[GGA-PBEsol] FrNa2P [Pmmn]: E_f = -0.26 eV atom⁻¹
[DFT-LDA] Ti2NbZn3 [P4/mmm] (remark: doubtful: it includes the strain energy of another functional's geometry): E_f = -0.18 eV atom⁻¹
[GGA-PBEsol] Pb2Zr3O8 [C2/m]: E_f = -2.70 eV atom⁻¹
[r2SCAN+SOC] Sc4BBr3Cl2 [C2/m] (remark: doubtful: it includes the strain energy of another functional's geometry): E_f = -1.77 eV atom⁻¹
[GGA-PBEsol] MnFe11Pt4Pd2Ni2 [I4mm]: E_f = -0.04 eV atom⁻¹
[GGA-PBEsol] CaY5Se6 [C2/m]: E_f = -1.89 eV atom⁻¹
[SevenNet-l3i5 (machine-learned potential)] Ti4AgC3 [P6_3/mmc]: E_f = -0.76 eV atom⁻¹
[PET-MAD-S 1.6 (machine-learned potential)] Ba2Ag6In [P-3m1]: E_f = -0.20 eV atom⁻¹
[r²SCAN] MnGeSe4 [P2/m] (remark: doubtful: it includes the strain energy of another functional's geometry): E_f = -0.42 eV atom⁻¹
[HSE] Zr5MoRh4 [P4/mmm] (remark: doubtful: it includes the strain energy of another functional's geometry): E_f = -0.77 eV atom⁻¹
[r2SCAN+rVV10] FeIr3Rh12 [P4/mmm]: E_f = -0.03 eV atom⁻¹
[PET-OMat-S (machine-learned potential)] TbRh2B2C [I4/mmm]: E_f = -0.62 eV atom⁻¹
[GGA-PBEsol] Ti3RhZn2 [P4mm]: E_f = -0.38 eV atom⁻¹
[SG4] Ti5Mo3 [Pmm2]: E_f = -0.05 eV atom⁻¹
[GGA-PBEsol] CuC2N3 [Cmcm] (remark: doubtful: it includes the strain energy of another functional's geometry): E_f = 0.41 eV atom⁻¹
[r²SCAN] Rh3NiGa2 [P4/mmm]: E_f = -0.49 eV atom⁻¹
[r2SCAN+SOC] ordered W0.75Mo0.25C [P-6m2] (remark: doubtful: it includes the strain energy of another functional's geometry): E_f = -0.21 eV atom⁻¹
[N12] IrP2 [P2_1/c]: E_f = -0.74 eV atom⁻¹
[TPSS] LaHO2 [P2_1/m]: E_f = -2.58 eV atom⁻¹
[PET-OMat-S (machine-learned potential)] Hg2NI [P6_3/mmc]: E_f = 0.23 eV atom⁻¹
[PET-OMat-S (machine-learned potential)] AuCrTe2 [R-3m]: E_f = -0.14 eV atom⁻¹
[GAM] ordered Au4AgIn0.5Ga0.5 [C2/m] (remark: doubtful: it includes the strain energy of another functional's geometry): E_f = -0.06 eV atom⁻¹
[r²SCAN] Na4MoN2SO [P1]: E_f = -1.08 eV atom⁻¹
[DFT-LDA] TiNbMnRu [P4mm] (remark: doubtful: it includes the strain energy of another functional's geometry): E_f = -0.37 eV atom⁻¹
[HSE] MgAg2Zn6 [C2/m] (remark: doubtful: it includes the strain energy of another functional's geometry): E_f = -0.03 eV atom⁻¹
[r²SCAN] BaMgLaBiO5 [Imm2]: E_f = -2.69 eV atom⁻¹
[PET-OMat-S (machine-learned potential)] Co2ZnAl3 [P4/mmm]: E_f = -0.38 eV atom⁻¹
[HSE] V11Ru [Immm] (remark: doubtful: it includes the strain energy of another functional's geometry): E_f = -0.16 eV atom⁻¹
[rev-vdW-DF2] beta-PbO: E_f = -1.24 eV atom⁻¹; vs expt.: formation enthalpy = -52.07 kcal/mol (yellow, orthorhombic, 298 K)
[GGA-PBEsol] SrPtPdO6 [P312]: E_f = -1.02 eV atom⁻¹
[r²SCAN] LaPtGe2 [Cmcm]: E_f = -1.03 eV atom⁻¹
[HSE] YMnFeSi2 [I-4m2] (remark: doubtful: it includes the strain energy of another functional's geometry): E_f = -0.40 eV atom⁻¹